DFT results

* scission of surface-bound Rh(CH2CHCH2)(CO)2 into surface-bound Rh(CH2CHCH2)(CO) and CO on Rh(111) predosed with O to 7.9 atoms/nm², A = 1.01 nm²: r2SCAN+rVV10//rev-vdW-DF2 (remark: the same calculation in rev-vdW-DF2 missed its lab check on clean surfaces' barriers; the layer rearranges into a higher form than its reference, and a lower one may exist; the saddle has no imaginary mode on a rigid slab; the search may have missed a lower arrangement of the layer; the slab's lower magnetic state isn't used) activation barrier from the adsorbed reactant 0.52 eV
* the reaction Ir(C2H4)2(acac)* → Ir(C2H4)2* + acac* on Ir(211) precovered with 7.7 O per nm², 1.82 nm² cell, acac: acetylacetonate: optB88-vdW//rev-vdW-DF2 (remark: the same calculation in rev-vdW-DF2 missed its lab check on clean surfaces' barriers; the barrier may be too high, as the path starts above the reactants' lowest state; only an estimate, as no saddle converged) activation barrier from the adsorbed reactant 1.89 eV, energy of the transition state relative to the gas-phase reactant -0.54 eV, energy of the transition state less that on the clean surface, both relative to the gas 2.64 eV
* MoO2F2(ads) → MoO2F(ads) + F(ads) on Mo(110) at an O precoverage of 10.7 nm⁻², A = 1.12 nm²: rev-vdW-DF2 (remark: this method missed its lab check on clean surfaces' barriers; the layer rearranges into a higher form than its reference, and a lower one may exist; the layer has a lower arrangement that the search missed) activation barrier from the adsorbed reactant 0.21 eV
* reaction Ru(C6H6)(chd)* → Ru(chd)* + C6H6* on Ru(10-15) precovered with 11.8 H per nm², 1.69 nm² cell, chd: 1,3-cyclohexadiene: rev-vdW-DF2 (remark: this method missed its lab check on clean surfaces' barriers; an adsorbate's ring lies on the surface, and has nearly left its metal) activation barrier from the adsorbed reactant 0.41 eV